RPBE gives titanium replacing silicon (TiSi) in hexagonal NbSi2 (niobium disilicide) (space group #180) (remark: not checked against measurements) a formation energy relative to that of Ti's most stable site (extreme Nb-rich limit, where a native defect costs no energy) of 0.00 eV, a formation energy relative to that of Ti's most stable site (extreme Si-rich limit, where a native defect costs no energy) of 5.35 eV and a formation energy relative to that of Ti's most stable site (chemical potentials midway between their two extremes) of 2.20 eV.
RPBE predicts that Ti on Si's site in MoSi2 (space group I4/mmm) (remark: not checked against measurements) has a formation energy relative to that of Ti's most stable site (extreme Mo-rich limit, where a native defect costs no energy) of 0.00 eV, a formation energy relative to that of Ti's most stable site (extreme Si-rich limit, where a native defect costs no energy) of 5.19 eV and a formation energy relative to that of Ti's most stable site (chemical potentials midway between their two extremes) of 1.18 eV.